Computed values

NaB6C (Amm2), +3% biaxial strain in the (001) plane; MACE-MPA-0 (machine-learned potential); atomic volume: 8 A^3/atom
SmMnGe (P4/nmm, tetragonal); PET-OMat-S (machine-learned potential) (remark: without LO-TO splitting); ω_max(Γ): 233 cm⁻¹
Na2SrSiSe4 (I-42m, tetragonal); PBEsol; E_f: -1.1 eV/atom
Rb2NaP (P63/mmc, hexagonal); HSE06; calculated min. direct gap: 0.844 eV; hole effective mass (harmonic mean over directions): 1.052 m₀